Calculated properties

| compound | case | theory | result |
|---|---|---|---|
| [In(CH3N5)(OH)2(H2O)3]+ in aqueous media | distorted octahedral, singlet, ligand bound by 1 ring N, protonated at ring N; ligand, in any protonation state: 5-aminotetrazolate | B3LYP-D4/C-PCM with no outer waters | bond distance from In to the endocyclic N atom of the ligand 2.262 Å; shortest In–OH bond length 2.069 Å; longest In–O(hydroxo) distance 2.096 Å; length of the shortest In–OH₂ bond 2.312 Å; maximum In–O(water) bond length 2.319 Å |
| [In(C2H3N3)(OH)(H2O)4]²⁺(aq) | octahedral, singlet, ligand bound by 1 ring N, protonated at ring N; ligand, in any protonation state: 1,2,3-triazole | B3LYP-D4/C-PCM with no outer waters | bond distance from In to the endocyclic N atom of the ligand 2.242 Å; In–O(hydroxide) bond distance 2.048 Å; In–Ow bond distance 2.258 Å |
| [In(C2H4N4)(OH)(H2O)4]²⁺(aq) | octahedral, singlet, ligand bound by 1 ring N, protonated at ring N; ligand, in any protonation state: 3-amino-1,2,4-triazole | B3LYP-D4/C-PCM with no outer waters | bond distance from In to the endocyclic N atom of the ligand 2.196 Å; In–O(hydroxide) bond distance 2.064 Å; length of the shortest In–OH₂ bond 2.254 Å; maximum In–O(water) bond length 2.266 Å |
| [In(C3H4N2)(OH)(H2O)4]²⁺(aq) | octahedral, singlet, ligand bound by 1 ring N, protonated at ring N; ligand, in any protonation state: imidazole | B3LYP-D4/C-PCM with no outer waters | bond distance from In to the endocyclic N atom of the ligand 2.169 Å; In–O(hydroxide) bond distance 2.048 Å; length of the shortest In–OH₂ bond 2.276 Å; maximum In–O(water) bond length 2.286 Å |